Simulation summary

As1 S3 (P4_132, cubic)
functional: r2SCAN+rVV10
electrons' least distance to the next band, among the states near their edge: 0.00 eV
electron mass in the lightest direction: 2.12 mₑ
electron mass in the heaviest direction: 2.12 mₑ
distance from the electrons' edge to the other spin's: 0.00 eV
electrons' distance to the next band at their edge: 0.05 eV
holes' least distance to the next band, among the states near their edge: 0.05 eV

Ge1 Se4 Si1 (I-4, tetragonal)
functional: r2SCAN+rVV10
electrons' least distance to the next band, among the states near their edge: 1.08 eV
electron mass in the lightest direction: 0.46 mₑ
electron mass in the heaviest direction: 0.78 mₑ
distance from the electrons' edge to the other spin's: 0.00 eV
electrons' distance to the next band at their edge: 1.14 eV
holes' least distance to the next band, among the states near their edge: 0.27 eV

wurtzite boron nitride
functional: a calculation of effective masses (r2SCAN on HSE06's structure, without spin-orbit coupling)
remark: or more
electrons' least distance to the next band, among the states near their edge: 5.00 eV
electrons' distance to the next band at their edge: 5.00 eV

Be8 S3 Se7 Zn2 (P1, triclinic)
functional: r2SCAN+rVV10
electrons' least distance to the next band, among the states near their edge: 0.07 eV
electron mass in the lightest direction: 0.34 mₑ
electron mass in the heaviest direction: 1.11 mₑ
distance from the electrons' edge to the other spin's: 0.00 eV
electrons' distance to the next band at their edge: 0.40 eV
holes' least distance to the next band, among the states near their edge: 0.01 eV

Ga2S3 (gallium sesquisulfide) (Cmc2_1, orthorhombic)
functional: r2SCAN+rVV10
electrons' least distance to the next band, among the states near their edge: 0.14 eV
electron mass in the lightest direction: 0.30 mₑ
electron mass in the heaviest direction: 0.57 mₑ
distance from the electrons' edge to the other spin's: 0.00 eV
electrons' distance to the next band at their edge: 0.20 eV
holes' least distance to the next band, among the states near their edge: 0.06 eV

As2S5 (arsenic(V) sulfide) (Fdd2, orthorhombic)
functional: r2SCAN+rVV10
electrons' least distance to the next band, among the states near their edge: 0.09 eV
electron mass in the lightest direction: 0.47 mₑ
electron mass in the heaviest direction: 2.48 mₑ
distance from the electrons' edge to the other spin's: 0.00 eV
electrons' distance to the next band at their edge: 0.45 eV
holes' least distance to the next band, among the states near their edge: 0.02 eV

Cs2 Ge2 Se5 (I-42m, tetragonal)
functional: r2SCAN+rVV10
electrons' least distance to the next band, among the states near their edge: 0.22 eV
electron mass in the lightest direction: 0.83 mₑ
electron mass in the heaviest direction: 1.17 mₑ
distance from the electrons' edge to the other spin's: 0.00 eV
electrons' distance to the next band at their edge: 0.34 eV
holes' least distance to the next band, among the states near their edge: 0.17 eV

As2S9 (R32)
functional: r2SCAN+rVV10
electrons' least distance to the next band, among the states near their edge: 0.86 eV
electron mass in the lightest direction: 0.46 mₑ
electron mass in the heaviest direction: 0.62 mₑ
distance from the electrons' edge to the other spin's: 0.00 eV
electrons' distance to the next band at their edge: 1.00 eV
holes' least distance to the next band, among the states near their edge: 0.00 eV

Al1 Ca2 Li1 Mg12 Ni4 O20 (Cm, monoclinic)
functional: r2SCAN+U+rVV10
electrons' least distance to the next band, among the states near their edge: 0.09 eV
electron mass in the lightest direction: 1.88 mₑ
distance from the electrons' edge to the other spin's: 0.00 eV
electrons' distance to the next band at their edge: 0.11 eV
holes' least distance to the next band, among the states near their edge: 0.15 eV
hole mass in the lightest direction: 1.12 mₑ

tetragonal silicon disulfide (I-42d, tetragonal)
functional: r2SCAN+rVV10
electrons' least distance to the next band, among the states near their edge: 1.17 eV
electron mass in the lightest direction: 0.38 mₑ
electron mass in the heaviest direction: 0.58 mₑ
distance from the electrons' edge to the other spin's: 0.00 eV
electrons' distance to the next band at their edge: 1.27 eV
holes' least distance to the next band, among the states near their edge: 0.34 eV

Mg3 Ni1 O4 (Pm-3m, cubic)
functional: r2SCAN+U+rVV10
electrons' least distance to the next band, among the states near their edge: 0.64 eV
electron mass in the lightest direction: 1.60 mₑ
electron mass in the heaviest direction: 1.60 mₑ
distance from the electrons' edge to the other spin's: 0.00 eV
electrons' distance to the next band at their edge: 0.85 eV
holes' least distance to the next band, among the states near their edge: 0.00 eV

SrSnF6 (R-3)
functional: r²SCAN
remark: or more
electrons' least distance to the next band, among the states near their edge: 5.00 eV
electrons' distance to the next band at their edge: 5.00 eV
hole mass in the heaviest direction: 50 mₑ